First-principles data

We ran r²SCAN on S on C's site next to S on C's site in 4H-SiC in P63mc (4H polytype, charge 0, on the C site with 4 Si at 1.89 Å and the C site with 4 Si at 1.88 to 1.90 Å, atom: S with 4 Si at 2.17 to 2.54 Å, part of the defect) and found that its ground-state partial charge on sulfur from Bader analysis is -1.52 e.